Computed values

Crystal; Space group; System; Theory; Remark; Result; measured
In2GaAlP4; R3m; -; PBEsol; -; calculated VBM–CBM gap 0.9 eV; Al0.25Ga0.25In0.5P (alloy, F-43m): band gap = 2.25 eV (disordered alloy, at direct-indirect crossover composition)
FeCoPdAu; Pmmm; -; BLYP; -; magnetic moment 1.2 μB per atom; -
BaSrZr2O6; Fm-3m; -; PBEsol; -; calculated minimum direct band gap 3.233 eV; -
CoNiCu2; P3m1; -2% biaxial strain parallel to (0001); PET-OMat-S (machine-learned potential); -; "energy relative to the unstrained structure 10.65 meV/atom; average in-plane stress (tensile positive) -7.966 GPa"; -
NaZn2Ge2; I4/mmm; cell parameters taken from SrZn2Ge2; PBEsol; -; calculated VBM–CBM gap 0.0 eV; -
As2Se3; -; 2D sheet, cell parameters taken from As2S3; PBE; -; mh* (harmonic average over directions) 0.413 m0; -
Ba2InNbO6; P4/mmm; at 6 GPa; PBE; -; volume 14 Å^3/atom; -
RbI3; I4/mmm; -; PET-MAD-S 1.6 (machine-learned potential); -; frequency of the lowest Γ-point optical mode (negative values denote imaginary frequencies) -37.54 cm^-1; -
HfZrO4; P-4m2; -; PBEsol; doubtful; mh* (harmonic average over directions) 1.661 m0; -
CrFeNb2O8; Imm2; -; r²SCAN; -; highest spin moment of any atom 4.120 μB; -
WMoN2; P3m1; -; PBE; -; volume 12 Å^3/atom; -
Ti2NbAlC2; P3m1; 12 GPa; r²SCAN; -; volume 12 Å^3/atom; -